DFT results

GaAl2B2N5 (Cm) ([001]–[010] shear strain: +1.8%) was studied in r²SCAN (remark: without LO-TO splitting), where its highest-frequency Γ mode without LO–TO splitting equals 1009 cm⁻¹.
TaAu (P4/nmm) (uniaxial [100] strain of +1.2%) was studied in PBEsol (remark: without LO-TO splitting), where its highest-frequency Γ mode without LO–TO splitting equals 183 cm⁻¹.
LiMoOsAl (F-43m) ((001) biaxial strain, ε = -1.2%) was studied in PBEsol (remark: without LO-TO splitting), where its highest-frequency Γ mode without LO–TO splitting equals 483 cm⁻¹.
Within PET-OMat-S (machine-learned potential), HgSc2SeTe3 (P1) (keeping the HgAl2SeTe3 lattice) (remark: without LO-TO splitting) is found to have a highest-frequency Γ mode without LO–TO splitting of 280 cm⁻¹.
Within HSE06, TiCuAl2 (Imm2) (keeping the CoCuAl2 lattice) (remark: without LO-TO splitting) is found to have a highest-frequency Γ mode without LO–TO splitting of 517 cm⁻¹.
Within HISS, MoNiCu (I4mm) (remark: without LO-TO splitting) is found to have a highest-frequency Γ mode without LO–TO splitting of 258 cm⁻¹.
Within PET-OMat-S (machine-learned potential), TaFePtPd (I-4m2) (+2% biaxial strain in the (001) plane, other dimensions held) (remark: without LO-TO splitting) is found to have a highest-frequency Γ mode without LO–TO splitting of 170 cm⁻¹.
Within SG4, ordered Zn0.5Hg0.5Se0.25Te0.75 (P3m1) ((10-10) biaxial strain, ε = -2.4%) (remark: without LO-TO splitting) is found to have a highest-frequency Γ mode without LO–TO splitting of 195 cm⁻¹.
Within LDA, InAlBP3 (P3m1) (keeping the InAlBAs3 lattice) (remark: without LO-TO splitting) is found to have a highest-frequency Γ mode without LO–TO splitting of 648 cm⁻¹.
Within r²SCAN, Ga2AlP2Sb (P3m1) (at a pressure of 6 GPa) (remark: without LO-TO splitting) is found to have a highest-frequency Γ mode without LO–TO splitting of 458 cm⁻¹.
Within MACE-MPA-0 (machine-learned potential), Sr2NiAl2Ga (P-6m2) (remark: without LO-TO splitting) is found to have a highest-frequency Γ mode without LO–TO splitting of 289 cm⁻¹.
Within r²SCAN, InAl3N3As (Pm) (at a pressure of 8 GPa) (remark: without LO-TO splitting) is found to have a highest-frequency Γ mode without LO–TO splitting of 764 cm⁻¹.
TaVNi6 (Cmmm) was studied in PET-OMAD-S (machine-learned potential) (remark: without LO-TO splitting), where its highest-frequency Γ mode without LO–TO splitting equals 281 cm⁻¹.
CuBOSe (Cc) (at a pressure of 3 GPa) was studied in PBEsol (remark: without LO-TO splitting), where its highest-frequency Γ mode without LO–TO splitting equals 1136 cm⁻¹.
Na2Li2CaP2 (R-3m) was studied in r²SCAN (remark: without LO-TO splitting), where its highest-frequency Γ mode without LO–TO splitting equals 410 cm⁻¹.
Within HSE06, TaCoAl5 (P4/mmm) (remark: without LO-TO splitting) is found to have a highest-frequency Γ mode without LO–TO splitting of 403 cm⁻¹.
Within PBEsol, GaAl3N4 (Amm2) (-0.5% biaxial strain in the (001) plane) (remark: without LO-TO splitting) is found to have a highest-frequency Γ mode without LO–TO splitting of 721 cm⁻¹.
In experiments on unstrained RhPdO2 (delafossite, R-3m), the highest zone-centre phonon is 664 cm⁻¹ (A1g, highest of Raman-active modes only, Raman scattering). RhPdO2 (R-3m) (uniaxial [11-20] strain of -3%) was studied in HSE06 (remark: without LO-TO splitting), where its highest-frequency Γ mode without LO–TO splitting equals 711 cm⁻¹.
Mn3AsTe4 (I-42m) was studied in PET-OMat-S (machine-learned potential) (remark: not the ground state; without LO-TO splitting), where its highest-frequency Γ mode without LO–TO splitting equals 185 cm⁻¹.
W5Ti3 (P-4m2) was studied in PBEsol (remark: without LO-TO splitting), where its highest-frequency Γ mode without LO–TO splitting equals 318 cm⁻¹.
Within PBEsol, alpha-CdSO4 (Pmn21) (at 2 GPa) (remark: without LO-TO splitting) is found to have a highest-frequency Γ mode without LO–TO splitting of 1126 cm⁻¹.
CaTiN2 (I-42d) (keeping the CaSnN2 lattice) was studied in PBEsol (remark: without LO-TO splitting), where its highest-frequency Γ mode without LO–TO splitting equals 737 cm⁻¹.
cadmium metastannate (P2_1/m) (uniaxial [010] strain of -1.5%) was studied in r2SCAN+D3(BJ) (remark: without LO-TO splitting), where its highest-frequency Γ mode without LO–TO splitting equals 692 cm⁻¹.
Al3BN2As2 (P3m1) was studied in HSE06 (remark: without LO-TO splitting), where its highest-frequency Γ mode without LO–TO splitting equals 903 cm⁻¹.